First-principles data

SrAu<sub>2</sub>Sn<sub>2</sub> (space group #129), same cell size and shape as SrAu<sub>2</sub>Zn<sub>2</sub> by HSE06 hybrid DFT -> theoretical band gap 0.00 eV
La<sub>4</sub>PtO<sub>8</sub> (space group #65) by HSE06 hybrid DFT -> theoretical band gap 3.30 eV